At the r²SCAN level, niobium on the ruthenium site in Ru2Al3 (space group I4/mmm) (chemical potentials bounded by the elemental phases or spontaneous vacancy formation, competing compounds not considered) (remark: not checked against measurements) shows a defect formation energy of dissolved Nb, Ru-rich chemical potentials, bulk Nb reference of 1.80 eV and a defect formation energy of dissolved Nb, Al-rich chemical potentials, bulk Nb reference of -0.11 eV.

According to r²SCAN, an excess Ta atom in non-crystalline W50Si20N30 (inserted into the largest voids, then relaxed, average over sites) (remark: not checked against measurements; a learned potential made the glass; an estimate, as the glass settled further at some sites) has a solution energy with bulk tantalum as the reference state of -0.97 eV.

At the PBEsol on rescaled r2SCAN geometries level, carbon at an interstitial site in Mo3Al (space group Pm-3n) (energetically preferred site, C with 4 Mo and 2 Al neighbors, CH4 as the C source, H2 released) (remark: not checked against measurements) shows a solution energy E_sol excluding zero-point energy of 3.84 eV and a solution energy including r2SCAN zero-point energy of 3.29 eV.

At the PBEsol on r2SCAN geometries level, indium on the titanium site in TiC (space group Fm-3m) (chemical potentials bounded by the elemental phases or spontaneous vacancy formation, competing compounds not considered) (remark: not checked against measurements) shows a defect formation energy of dissolved In, Ti-rich chemical potentials, bulk In reference of 5.91 eV and a defect formation energy of dissolved In, C-rich chemical potentials, bulk In reference of 5.24 eV.

According to PBEsol on r2SCAN geometries, potassium on the vanadium site in V2AlC (space group P63/mmc) (remark: not checked against measurements) has a dissolution energy of K with elemental bulk K and V as reference states of 7.54 eV.

At the RPBE on rescaled r2SCAN geometries level, sulfur at an interstitial site in TaN (space group P-62m) (energetically most favorable site, gaseous S2 as the S reservoir) (remark: not checked against measurements; the small cell strains the interstitial, raising its energy) shows a solution energy E_sol excluding zero-point energy of 3.94 eV and a solution energy including r2SCAN zero-point energy of 4.01 eV.

At the RPBE on r2SCAN geometries level, beryllium on the silicon site in IrSi (space group Pnma) (remark: not checked against measurements) shows a dissolution energy of Be with elemental bulk Be and Si as reference states of 1.12 eV.

At the rev-vdW-DF2 on r2SCAN+rVV10 geometries level, one NH3 molecule in BSG (Si30B8O72, B:Si = 4:15) (min.-energy site, 1 cell, d(center–nearest atom) = 2.19 Å in pristine glass, min. contact d(N···B) = 1.67 Å) (remark: not checked against measurements; the glass is a bond-switching model) shows an incorporation energy E_inc (free-gas reference, negative means bound) of -1.02 eV.

According to PBEsol on r2SCAN geometries, lanthanum on the aluminum site in RuAl (space group Pm-3m) (chemical potentials bounded by the elemental phases or spontaneous vacancy formation, competing compounds not considered) (remark: not checked against measurements) has a defect formation energy of dissolved La, Ru-rich chemical potentials, bulk La reference of 1.36 eV and a defect formation energy of dissolved La, Al-rich chemical potentials, bulk La reference of 2.61 eV.

According to PBE0-D3(BJ) on r2SCAN+rVV10 geometries, one He atom in amorphous Sc2O3 network (min.-energy site, 1 cell, d(center–nearest atom) = 2.48 Å in pristine glass, min. contact d(He···Sc) = 2.49 Å) (remark: not checked against measurements; a learned potential made the glass) has an incorporation energy E_inc (free-gas reference, negative means bound) of 0.23 eV.

At the PBEsol on r2SCAN geometries level, sodium on the niobium site in NbAl3 (space group I4/mmm) (remark: not checked against measurements) shows a dissolution energy of Na with elemental bulk Na and Nb as reference states of 3.10 eV.

At the RPBE on rescaled r2SCAN geometries level, Ar trapped at a vacancy of Ti in TiSi2 (space group Cmcm) (Ar next to 10 Si and 2 Ti, including the vacancy's formation, Ar taken from Ar gas, removed Ti referred to the pure element) (remark: not checked against measurements) shows a solution energy E_sol excluding zero-point energy of 9.15 eV and a solution energy including r2SCAN zero-point energy of 9.20 eV.